Formula  Space group  Theory  Volume per atom [Å3/atom]
ordered Si₀.₅Ge₀.₅  Imm2, orthorhombic  Tersoff (force field)  22.7
Ni₂WCu  P4/mmm, tetragonal  PET-OMAD-S (machine-learned potential)  12.0